Task: estimate the ωB97M-V without VV10//ωB97X-D3(BJ) result for gaseous SiMe(NH2)2 (name: diamido(methyl)silicon) (remark: not checked against measurements).
Answer: mean static electronic polarizability 9.93 Å³

Task: estimate the ωB97M-V without VV10//ωB97X-D3(BJ) result for gaseous Ga(OMe)2 (name: dimethoxogallium) (remark: not checked against measurements).
Answer: mean static electronic polarizability 10.5 Å³

Task: estimate the ωB97M-V without VV10//ωB97X-D3(BJ) result for gaseous InBr3(SMe2) (name: tribromo(dimethyl sulfide)indium) (remark: not checked against measurements).
Answer: mean static electronic polarizability 22.1 Å³

Q: What does ωB97M-V without VV10//ωB97X-D3(BJ) give for gaseous W(OMe) (name: methoxotungsten) (remark: not checked against measurements; a ground state's spin is unsure)?
A: The mean static electronic polarizability is 13.1 Å³.

Task: estimate the ωB97M-V without VV10//ωB97X-D3(BJ) result for gaseous GaO (name: gallium monoxide) (remark: not checked against measurements).
Answer: mean static electronic polarizability 6.15 Å³

Q: What does ωB97M-V without VV10//ωB97X-D3(BJ) give for gaseous Ru(NH3) (name: ammineruthenium) (remark: not checked against measurements; a ground state's spin is unsure)?
A: The mean static electronic polarizability is 16.2 Å³.

Task: estimate the ωB97M-V without VV10//ωB97X-D3(BJ) result for gaseous PbBr2 (name: lead dibromide) (remark: not checked against measurements).
Answer: mean static electronic polarizability 13.3 Å³

Task: estimate the ωB97M-V without VV10//ωB97X-D3(BJ) result for gaseous BH(OtBu) (name: (tert-butoxo)hydridoboron) (remark: not checked against measurements).
Answer: mean static electronic polarizability 10.9 Å³

Task: estimate the ωB97M-V without VV10//ωB97X-D3(BJ) result for gaseous WFCl4 (name: tetrachlorofluorotungsten) (remark: not checked against measurements).
Answer: mean static electronic polarizability 15.6 Å³

Task: estimate the ωB97M-V without VV10//ωB97X-D3(BJ) result for gaseous SnCl2Br2 (name: dibromodichlorotin) (remark: not checked against measurements).
Answer: mean static electronic polarizability 16.2 Å³

Task: estimate the ωB97M-V without VV10//ωB97X-D3(BJ) result for gaseous Mo(CO)4(OH2) (name: aquatetracarbonylmolybdenum) (remark: not checked against measurements).
Answer: mean static electronic polarizability 17.2 Å³

Task: estimate the ωB97M-V without VV10//ωB97X-D3(BJ) result for gaseous VO(OiPr) (name: isopropoxooxovanadium) (remark: not checked against measurements).
Answer: mean static electronic polarizability 11.6 Å³